First-principles data

C on the N site ($\mathrm{C_{N}}$) (4-fold site) in Ta$_{4}$N$_{5}$ (I4/m, tetragonal) (1 in 20) was studied in optPBE-vdW, where its density of states within about 0.4 eV of the Fermi energy equals 0.195 states/eV per atom. a Ni$_{2}$ZrGe$_{2}$(100) slab (I4/mmm, tetragonal) (7.6 Å film) was studied in HSE12s, where its density of states within about 0.2 eV of the Fermi energy equals 0.611 states/eV per atom. Within r2SCANh, a neutral vacancy on the S sublattice ($\mathrm{V_{S}}$) (next to 2 Cd and 2 Hg) in CdHg$_{2}$S$_{3}$ (I$\bar{4}$m2, tetragonal) (30-atom cell) is found to have a calculated largest energy gap near the Fermi level of 1.555 eV and a calculated gap between the highest occupied and lowest unoccupied levels of 1.555 eV. Within r2SCAN0, a neutral vacancy on the N sublattice ($\mathrm{V_{N}}$) (site 1 of 8) in ScInAl$_{6}$N$_{8}$ (P3m1, trigonal) (64-atom cell) (remark: doubtful) is found to have a net spin magnetic moment per cell of 1 μ_B. Cu$_{2}$Si (P$\bar{6}$2m, hexagonal) was studied in DFT (PBEsol), where its atomic volume equals 11.9 Å^3/atom. an Ir$_{3}$Zn$_{2}$(10$\bar{1}$1) slab (R$\bar{3}$m, rhombohedral) (9.4 Å film) was studied in DFT (LDA), where its density of states within about 0.2 eV of the Fermi energy equals 0.918 states/eV per atom. Within DFT (PBEsol), the (10-10) surface of LaAg3Sb2 (P-3m1) (12.0 Å film) (remark: doubtful) is found to have a vacuum work function of 4.24 eV. Within DFT (r2SCAN), a K$_{2}$TiF$_{5}$(100) slab (Immm, orthorhombic) (8.0 Å film) is found to have a calculated energy gap of 0.70 eV. Within DFT (r2SCAN), Hf$_{2}$MnO$_{3}$ (P$\bar{6}$2c, hexagonal) is found to have a ΔH$_{f}$ of -2.42 eV/atom. an InP(110) slab (18.7 Å film) was studied in WC, where its electron affinity (EA) equals 4.21 eV. When the (110) surface of InP (F-43m) is measured, the electron affinity is 4.38 eV (single crystal, (110) face, photoelectric threshold minus gap). Within SCAN+rVV10, a neutral vacancy on the Si sublattice ($\mathrm{V_{Si}}$) in Ta$_{2}$TiC$_{2}$Si (I4mm, tetragonal) (30-atom cell, from the pure elements) (remark: doubtful: it includes the strain energy of another functional's geometry) is found to have a formation energy of 1.53 eV. Within DFT (r2SCAN), a neutral vacancy on the Te sublattice ($\mathrm{V_{Te}}$) (4-fold site) in Sc$_{4}$AsTe$_{4}$ (C2/m, monoclinic) (27-atom cell, from the pure elements) is found to have a formation energy of 3.48 eV.